Simulation summary

C dangling bond back-bonded to three Si atoms near the interface of SiO2 on the polar faces of 4H-SiC (model 2), interface 2 (SiO2 on the carbon face, (000-1), of 4H-SiC), 0.9 Å into the 4H-SiC / HSE06 (remark: one site in one model; this method failed its lab check) / transition level above valence band of 4H-SiC (0/-1) 1.70 eV